We ran GGA-PBE on monoclinic Y<sub>2</sub>ScInAl<sub>8</sub>N<sub>12</sub> (Cm, monoclinic) (remark: doubtful: it includes the strain energy of another functional's geometry) and found that its formation energy referenced to the Cm phases of YScAl<sub>4</sub>N<sub>6</sub> and YInAl<sub>4</sub>N<sub>6</sub> is -1.531 meV atom⁻¹.
When TiNbGe4 (Amm2) is calculated with rev-vdW-DF2, the density of states within about 0.4 eV of the Fermi energy is 0.502 states/eV per atom.
We ran HSE on the (110) surface of BaSrBiCl (P4/mmm) (9.9 Å film) and found that its computed minimum direct band gap is 0.918 eV.
We ran SevenNet-0 (machine-learned potential) on trigonal VCrSe<sub>2</sub> (P-3m1, trigonal) (remark: not the ground state) and found that its bulk elastic modulus is 36 GPa.